Within ΔSCF r2SCAN with Berry-phase dipoles, the singly negative NV centre in zinc-blende SiC subjected to a lattice strain of (+0.75, +0.75, +2) percent is found to have a Stark dipole along z of -0.115 D. the NV⁻ center in 3C-SiC with two Ge cap atoms and C at the back site under (−2, −2, −0.5)% strain was studied in ΔSCF r2SCAN with Berry-phase dipoles, where its Stark dipole along z equals 1.09 D.